Computed values

| Compound | Symmetry | Theory | Energy of mixing from PbO2 and SnO2 in the C2/m structure [meV/atom] |
|---|---|---|---|
| Pb2SnO6 | C2/m, no. 12 | N12 | 5.556 |